GeHf2SiV2 in No. 99, point defect Zr_{V}, substituted fraction x = 1/8
functional: DFT-r2SCAN
D(E) averaged from about 0.4 eV below to about 0.4 eV above E_F: 0.453 states/eV per atom

MoTaSTe3 in P3m1
functional: DFT (LDA)
remark: doubtful
D(E) averaged from about 0.4 eV below to about 0.4 eV above E_F: 0.499 states/eV per atom

Ge5SiTa3 in No. 5
functional: rVV10
D(E) averaged from about 0.4 eV below to about 0.4 eV above E_F: 0.315 states/eV per atom

CHfN3Ti3 in No. 160, neutral point defect V_{Ti} (site 1 of 3), 32-atom supercell at +4.5% (0001) epitaxial strain
functional: DFT-PBEsol
D(E) averaged from about 0.4 eV below to about 0.4 eV above E_F: 0.299 states/eV per atom

FeGa2N2Ni5 in No. 139, point defect In_{Ni} (site 1 of 2), doped with 10% indium
functional: DFT-PBE
D(E) averaged from about 0.4 eV below to about 0.4 eV above E_F: 0.551 states/eV per atom
electron spin polarization in an energy window around E_F: -11.76 %
M_tot per cell: 4.524 μ_B
largest atomic spin magnetic moment: 2.147 μ_B

Pt2S2SeTe in No. 6, point defect As_{Te}, doped with 25% arsenic
functional: PBE+D3(BJ)
D(E) averaged from about 0.4 eV below to about 0.4 eV above E_F: 0.218 states/eV per atom

RuNiAgAl2 in I4mm, neutral Al-on-Ru antisite, 25-atom cell
functional: DFT-r2SCAN
D(E) averaged from about 0.4 eV below to about 0.4 eV above E_F: 0.381 states/eV per atom

C4Hf2NbTa in No. 12
functional: DFT-PBEsol
D(E) averaged from about 0.4 eV below to about 0.4 eV above E_F: 0.295 states/eV per atom

C5Hf2Ta3 in No. 12, neutral point defect V_{C} (next to 3 Hf and 3 Ta), 30-atom host supercell
functional: DFT-PBE
D(E) averaged from about 0.4 eV below to about 0.4 eV above E_F: 0.269 states/eV per atom

CoFe2 in No. 155
functional: RPBE
D(E) averaged from about 0.4 eV below to about 0.4 eV above E_F: 1.532 states/eV per atom

HfO4W in No. 2, point defect Nb_{W}, doped with 25% niobium
functional: vdW-DF-cx
D(E) averaged from about 0.4 eV below to about 0.4 eV above E_F: 0.473 states/eV per atom

ZrTi4N5 in R-3m, neutral N interstitial, 40-atom cell
functional: WC
D(E) averaged from about 0.4 eV below to about 0.4 eV above E_F: 0.376 states/eV per atom

Si4Ti3V in No. 47
functional: DFT-PBE
D(E) averaged from about 0.4 eV below to about 0.4 eV above E_F: 0.634 states/eV per atom

D024 Ni3Ti
functional: DFT-r2SCAN
D(E) averaged from about 0.4 eV below to about 0.4 eV above E_F: 0.261 states/eV per atom

N2NbTa in No. 5
functional: DFT-r2SCAN
D(E) averaged from about 0.4 eV below to about 0.4 eV above E_F: 0.118 states/eV per atom

Ru
functional: AM05
D(E) averaged from about 0.4 eV below to about 0.4 eV above E_F: 0.768 states/eV per atom

NiCu3 in Fm-3m
functional: DFT-PBE
D(E) averaged from about 0.4 eV below to about 0.4 eV above E_F: 0.514 states/eV per atom

HgLi in No. 166
functional: DFT-PBEsol
D(E) averaged from about 0.4 eV below to about 0.4 eV above E_F: 0.331 states/eV per atom

rock-salt BiY, neutral point defect Y_{i}, 32-atom host supercell
functional: DFT-PBE
D(E) averaged from about 0.4 eV below to about 0.4 eV above E_F: 0.298 states/eV per atom

Cs4Au7Sn2 in R-3m, Bi substituting for Sn, 1 in 4
functional: DFT-PBEsol
D(E) averaged from about 0.4 eV below to about 0.4 eV above E_F: 0.296 states/eV per atom

C4Nb2TaTi in No. 10
functional: MS2
D(E) averaged from about 0.4 eV below to about 0.4 eV above E_F: 0.323 states/eV per atom

As4P in Cm, Si substituting for As (site 3 of 8), 1 in 24
functional: PBE+D3(BJ)
D(E) averaged from about 0.4 eV below to about 0.4 eV above E_F: 0.161 states/eV per atom

marcasite FeTe2 in Pnnm, neutral Li interstitial, 24-atom cell
functional: DFT-PBEsol
D(E) averaged from about 0.4 eV below to about 0.4 eV above E_F: 0.530 states/eV per atom

CHf2N2Ti in No. 156, point defect S_{C}, substituted fraction x = 1/4
functional: DFT-r2SCAN
D(E) averaged from about 0.4 eV below to about 0.4 eV above E_F: 0.296 states/eV per atom

cubic perovskite BaMoO3 in No. 221, point defect N_{O}, doped with 16.7% nitrogen
functional: DFT (LDA)
D(E) averaged from about 0.4 eV below to about 0.4 eV above E_F: 0.320 states/eV per atom

Cr3Ga in No. 223, point defect Ge_{Ga}, substituted fraction x = 1/8
functional: PW91
D(E) averaged from about 0.4 eV below to about 0.4 eV above E_F: 0.670 states/eV per atom

CaC2-type C2La
functional: DFT-PBE
D(E) averaged from about 0.4 eV below to about 0.4 eV above E_F: 0.327 states/eV per atom

Au
functional: DFT-PBEsol
D(E) averaged from about 0.4 eV below to about 0.4 eV above E_F: 0.304 states/eV per atom
Voigt–Reuss–Hill shear modulus: 24.27 GPa
Hill-averaged Young's modulus: 69.59 GPa
second-order elastic constant C11: 193.7 GPa
second-order elastic constant C12: 166.0 GPa
second-order elastic constant C44: 35.31 GPa
experiment: shear modulus = 28 GPa (fcc, polycrystal), Young's modulus = 80 GPa (fcc, 293 K), C11 = 186 GPa (fcc), C12 = 157 GPa (single crystal, 298 K, adiabatic), C44 = 42 GPa (fcc, 298 K)

costibite CoSSb in No. 31, neutral point defect Sb_{Co}, 24-atom host supercell
functional: DFT-PBEsol
D(E) averaged from about 0.4 eV below to about 0.4 eV above E_F: 0.352 states/eV per atom

AlGaMo6 in No. 200
functional: DFT-PBEsol
D(E) averaged from about 0.4 eV below to about 0.4 eV above E_F: 0.436 states/eV per atom

HfS8W3 in No. 187, point defect Sc_{W} (site 2 of 2), substituted fraction x = 1/9
functional: PBE+D3(BJ)
D(E) averaged from about 0.4 eV below to about 0.4 eV above E_F: 0.219 states/eV per atom

Co8FeS8 in No. 225
functional: DFT-PBEsol
D(E) averaged from about 0.4 eV below to about 0.4 eV above E_F: 0.440 states/eV per atom